Calculated properties

Task: estimate the GGA-PBEsol result for Hf1 O4 W1(100) surface (P4/nmm) (3.5 Å thick layer).
Answer: ionization energy 3.77 eV

In the lab, undoped ZnTiO3 (R-3) shows a band gap of 3.1 eV.
Q: What does r²SCAN give for an arsenic substitutional on titanium (As_Ti) in ilmenite-type zinc metatitanate (R-3) (1/8 substitution)?
A: The calculated widest gap near the Fermi level is 2.259 eV and the calculated gap between filled and empty levels is 0.434 eV.